Computed values

The carbon-magnesium pair (C_O–Mg_Zr) in baddeleyite (zirconium dioxide) (charge -1, spin 1/2, on the O site with 3 Zr at a mean 2.09 Å, about C1 symmetry, nucleus: Zr with 6 O at 2.10 to 2.29 Å and 1 C at 2.38 Å, 2.38 Å from the atom with the most spin) was studied in PBEsol on HSE06 geometries (remark: this charge is never the stable one), where its quadrupole coupling eQVzz/h of ⁹¹Zr equals -46.2 MHz and its net spin on the atom (in its Voronoi cell) equals 0.096 electrons.